Task: estimate the PBEsol ΔSCF on HSE06 geometries result for a Si atom (bonded to 3 N at 1.63 to 1.85 Å and 1 O at 1.69 Å; 1.6 Å from the defect's centre; 4.0 Å into the amorphous Si2N2O from the interface) at an N dangling bond (backed by two Si) (charge -1; 4.5 Å into the amorphous Si2N2O from the interface) in a stack of Si2N2O/Si(001) (remark: atoms' shifts narrowly missed their lab check; one small model of the interface; the frozen core made Si's shifts 12% too large in test molecules).
Answer: Si 2p core-level shift (CLS) referenced to the same atom in the defect-free cell -1.44 eV, Si 2p initial-state shift referenced to the same atom without the defect -1.37 eV and screening part of the defect-induced Si 2p core-level shift (same atom, with vs. without the defect) -0.07 eV

Q: What does PBEsol on r2SCAN+rVV10 geometries give for a free-standing (111) film of 5 cation layers cut from polar orthorhombic (Pca21) ZrO2 (polar axis c, with 1 × (O added as a peroxide) on each face per 46 Å² cell) (remark: not checked against measurements; it may have no barrier to the lower form; only metastable)?
A: The vacuum level difference between the polar faces (positive minus negative) is -1.69 eV.

Q: What does r2SCAN meta-GGA give for a nearest-neighbor N_O–Vac_In pair in c-diindium trioxide (charge +2, C1 symmetry, local vibrational mode: the highest of 3 found about its light atoms) (remark: its lab check passed, but had no case like this; the defect has a further local mode, which wasn't calculated)?
A: The harmonic ¹⁴N → ¹⁵N isotope shift for the defect N atom is -22.2 cm-1 and the harmonic wavenumber shift Δν for ¹⁸O-for-¹⁶O substitution at one oxygen atom 1.25 Å from the defect's nitrogen is -24.6 cm-1.

Q: What does LAK on r2SCAN geometries give for an In atom (bonded to 6 O at 2.13 to 2.27 Å) in amorphous In-Ga-Zn oxide (In:Ga:Zn = 4:2:3) (defect-free, quenched sample 1) (remark: such values missed their lab check, which had only other elements; a learned potential made the glass)?
A: The nuclear quadrupole interaction constant C_Q(¹¹⁵In) is -118 MHz.

Task: estimate the HSE06 hybrid DFT result for C_i in zinc-blende Si0.5Ge0.5 (ordered alloy, ground-state structure in each charge state) (remark: not checked against measurements).
Answer: Fermi level above E_V at which the stable charge state changes between +1 and 0, for a hydrostatic volume change of -1.5% 0.233 eV, Fermi level above E_V at which the stable charge state changes between +1 and 0, for a hydrostatic volume change of +1.5% 0.257 eV, (+1/0) transition level above the valence band maximum under -2% biaxial (001) in-plane strain, for the lowest-energy orientation 0.085 eV, (+1/0) transition level above the valence band maximum under +2% biaxial (001) in-plane strain, for the lowest-energy orientation 0.029 eV, defect level E(+1/0) − E_v in the most stable orientation, uniaxially stressed along [110] to -1% strain 0.165 eV and defect level E(+1/0) − E_v in the most stable orientation, uniaxially stressed along [110] to +1% strain 0.201 eV

Q: What does r2SCAN+rVV10 give for H2 adsorbed on a full inhibitor layer of 1,2,4-triazole (bound by triazole + OH* → C2H2N3* + H2O; 2.7 per nm²) on a-Al2O3 (7.2 OH/nm²) (1.11 nm² of surface per supercell) (remark: one patch of a glass that a learned potential made; the slab has a lower form)?
A: The adsorption-induced dipole moment per cell, positive if its positive end points away from the surface is -0.01 e Å, the vibrational zero-point term in the adsorption energy is 0.10 eV and the adsorption entropy from harmonic vibrational frequencies at 250 °C and 1 bar is -98 J/(mol K).

Task: estimate the r2SCAN on r2SCAN+rVV10 geometries result for a surface Si atom (bonded to 4 Ni and Si, and to C of the adsorbate; 0.1 Å above the adsorbate-free surface's top heavy atom) beside reacted CF2 (split into CF (on Ni and Si) and F (on Si)) on pristine (010) facet of Pnma NiSi (smallest lattice constant b) (coverage 0.89 × 10¹⁴ cm⁻²) (remark: the thin slab distorts; the surface is metastable, as it has a lower form; other products may be lower).
Answer: ground-state q_Bader(Si) 0.96 e and q_Bader(Si) with the core hole (hole charge included) 0.07 e

Q: What does LAK on r2SCAN geometries give for an O atom (bonded to 3 In and 1 Zn; 3.38 Å from the defect) at interstitial H (charge -1; as a hydroxyl; nearest metals In at 2.5 Å, Zn at 2.6 Å, In at 2.7 Å, In at 2.9 Å and In at 2.9 Å) in amorphous In-Zn oxide (In:Zn = 2:1) (remark: such values missed their lab check; a learned potential made the glass; it may ionize in a larger cell; metals trap two of the electrons, and in HSE06 such forms are almost never as stable as charge +1; includes a lasting rearrangement of the glass)?
A: The ¹⁷O quadrupolar coupling constant C_Q is 3.62 MHz.

Q: What does r2SCAN-D4//PBE0-D3(BJ) give for the gas-phase reaction Ta(NtBu)(NEtMe)3 + H2 → Ta(NtBu)H(NEtMe)2 + HNEtMe (remark: not checked against measurements)?
A: The enthalpy change of the reaction at 298 K is 84.7 kJ mol⁻¹.

Task: estimate the PBE0-D3(BJ)//ωB97X-D3(BJ) result for the gas-phase dissociation Ge(OH)(hfac) → Ge(OH) + hfac (hfac: hexafluoroacetylacetonato) (remark: not checked against measurements).
Answer: D_0 4.16 eV

Task: estimate the DD-RSH-CAM result for B_C in silicon carbodiimide nitride (Si2CN4) (Aea2, no. 41) (remark: a lower state may be missing; this method missed its lab check).
Answer: transition level ε(+/0) measured from the VBM 0.63 eV, donor ionization energy (+/0) 6.84 eV, acceptor ionization energy (0/−) 2.59 eV and transition level ε(0/−) measured down from the CBM 4.88 eV

Task: estimate the r2SCAN+rVV10 result for MeSO3H adsorbed on α-cristobalite SiO2(101) with 2.4 OSiMe3 and 2.4 OH per nm² (coverage 0.61 per nm², intact) (remark: not checked against measurements; distant slab atoms move, so it may depend on the cell's size; one of several forms of this termination).
Answer: E_ads (negative for stable adsorption) -0.81 eV

Task: estimate the r2SCAN with HSE06 band edges result for Al_i in anatase titanium(IV) oxide (remark: a lower state may be missing; a further charge may be stable).
Answer: maximum stable charge state, q_max 3 e and lowest stable defect charge state 0.00 e

Q: What does DD-PBE0 on HSE06 geometries give for N_O in β-gallium sesquioxide (charge 0, spin 1/2, on the O site with 3 Ga at a mean 1.87 Å, about Cs symmetry, nucleus: O with 3 Ga at 1.84 to 1.95 Å, 2.99 Å from the atom with the most spin, mean of 2 alike)?
A: The isotropic ¹⁷O hyperfine constant A_iso is -1.30 MHz, the uniaxial hyperfine constant b of the oxygen-17 nucleus (A∥ = a + 2b) is -2.03 MHz, the ¹⁷O quadrupolar coupling constant C_Q is 5.22 MHz and the atomic spin population (Voronoi partitioning) is 0.009 electrons.

Q: What does rev-vdW-DF2 give for the surface reaction CH3CCHCCH(ads) + O(ads) → CH2CCHCCH(ads) + OH(ads) on Mo(321) (remark: not checked against measurements)?
A: The energy change of the surface reaction, each species adsorbed on its own is 0.57 eV.

Q: What does rev-vdW-DF2 give for MoF6(ads) on TiN(111) with oxygen termination (1 ML, next nitrogen sites) and an H:O ratio of 1:3 in the terminating layer, H being bound to O (1.08 intact molecules per nm²) (remark: an idealized termination; a bond of the surface opens)?
A: The shortest interfacial Mo-Ti bond, adsorbate Mo to substrate Ti is 2.55 angstrom.